rev-vdW-DF2 gives a Ti monomer on bare RuAl(110) a distance to the nearest Ru atom (at the easiest hop's saddle) of 2.01 Å, a height above the clean surface's outermost atom (at the easiest hop's saddle) of 1.82 Å, a Bader charge (at the easiest hop's saddle) of 0.85 e and a magnitude of its Hirshfeld spin moment (at the easiest hop's saddle) of 0.00 μB.
r²SCAN ΔSCF on r²SCAN+rVV10 geometries predicts that a C atom (bonded to 3 H and Si; one of 3 alike) of intact adsorbed SiMe3Cl on clean (010) surface of β-Ga2O3 (adsorbed at a surface density of 0.73 × 10¹⁴ per cm²) (remark: its lab check passed, but had no case like this; the surface is metastable, as it has a lower form; at best metastable, as a reacted form is lower) has a core-level C 1s binding energy (from the vacuum level of the adsorbate-free surface, calibrated to one measured line) of 290.83 eV.
HSE06 hybrid DFT gives a Mg_{Al} center in sapphire (aluminum(III) oxide) (spin magnetic moments of 2 and 1 μB in charge states +1 and 0, respectively) a mass-weighted displacement ΔQ between the charge states (+1/0) of 1.83 amu^½ Å and a largest displacement of an atom between the charge states (+1/0) of 0.23 Å.
PBE0-D3(BJ)/SMD//B3LYP-D4 predicts that Si-N bond scission by aqueous H2SO4 in SiF3-NHSiH3 (a model cluster for Si3N4) (associative reaction path, 1 M etchant as a preformed complex, 3 added explicit waters) (remark: this method missed its lab check; counts from a minimum that may not be reached; rough, as its top isn't a saddle; ωB97M-V's Si-N barriers are far below those from measured etch rates) has a Gibbs energy barrier at 25 °C (largest rise from the reactants or any minimum reached first, even off the path) of 49.9 kJ/mol and a log10 of the Eyring rate per bond in s⁻¹ (25 °C, 1 mol/L of preassociated etchant) of 4.1.